Ba4Ag3Al [Pmm2] by DFT (r2SCAN) => formation energy -0.22 eV/atom
LiCa3FeO6 [R-3c] by hybrid DFT (HSE06) => calculated band gap 2.78 eV
Ce [Cmcm] by DFT (r2SCAN) => electrons per atom (filled shells, Ce 5d) 2.6, band centre from the Fermi level (filled shells, Ce 5d) -1.25 eV, electrons per atom (filled shells, Ce 4f) 1.1, band centre from the Fermi level (filled shells, Ce 4f) -0.53 eV
Ga4SnO8 [C2/m] by DFT (r2SCAN) => electrons per atom (filled shells, Ga 4s) 0.5, band centre from the valence band top (filled shells, Ga 4s) -5.66 eV, electrons per atom (filled shells, Ga 4p) 0.7, band centre from the valence band top (filled shells, Ga 4p) -3.37 eV, electrons per atom (filled shells, Sn 5s) 0.6, band centre from the valence band top (filled shells, Sn 5s) -6.40 eV
RbLiUCl5 [C2/c] by r2SCAN+U => band centre from the valence band top (filled shells, Cl 3p) -4.03 eV
La3VO6 [Cmc2_1] by hybrid DFT (HSE06) => calculated band gap 2.63 eV
C10H12N4O4 [P2_1] by r2SCAN+rVV10 => mean Bader charge (C) 0.75 e, mean Bader charge (H) 0.20 e, mean Bader charge (O) -1.18 e, mean Bader charge (N) -1.31 e
Ca2La2N3 [C2/m] by DFT (r2SCAN) => elastic constant (C44) 38.6 GPa, elastic constant (C55) 38.9 GPa, elastic constant (C66) 44.5 GPa, elastic constant (C15) 4.6 GPa, elastic constant (C25) -3.0 GPa, elastic constant (C35) -11.6 GPa
Cs2Nb3O5Cl7 [C2/c] by r2SCAN+rVV10 => elastic constant (C11) 37.3 GPa, elastic constant (C12) 17.0 GPa, elastic constant (C13) 15.4 GPa, elastic constant (C22) 106 GPa, elastic constant (C23) 43.0 GPa, elastic constant (C33) 79.5 GPa
Sr2Cr2O7 [P-1] by r2SCAN+U => other spins edge below the valence band top 2.09 eV, other spins edge above the conduction band bottom 0.83 eV
CoRh4CuGa2 [P4/mmm] by DFT (r2SCAN) => mean Bader basin volume (Co) 10.1 Å³, mean Bader basin volume (Rh) 15.7 Å³, mean Bader basin volume (Cu) 10.4 Å³, mean Bader basin volume (Ga) 10.8 Å³
YAu4GaAl2 [R-3m] by DFT (r2SCAN) => mean Bader basin volume (Y) 15.5 Å³, mean Bader basin volume (Au) 26.4 Å³, mean Bader basin volume (Ga) 13.8 Å³, mean Bader basin volume (Al) 7.8 Å³